Simulation summary

We ran r²SCAN+rVV10 on the reaction O-H* + HfCpCl3 → O-HfCl3* + CpH (HfCpCl3 = trichloro(cyclopentadienyl)hafnium) at a full inhibitor layer of acetylacetone (enol) (bound by Hacac + OH* → C5H7O2* + H2O; 3.3 per nm²) on amorphous HfO2 with 6.7×10¹⁴ OH/cm² (cell footprint 1.19 nm²) (remark: a surface atom is drawn up, over an unknown barrier; an unconfirmed saddle; one patch of a glass that a learned potential made) and found that its reacting H–C bond distance at the saddle point is 1.29 Å, its reacting Hf–O bond distance at the saddle point is 1.94 Å, its reacting O–H bond distance at the saddle point is 1.39 Å, its smallest of 5 reacting Hf–C interatomic distances at the saddle point is 2.65 Å and its reacting hafnium–carbon distance at the transition state, longest of 5 is 3.49 Å.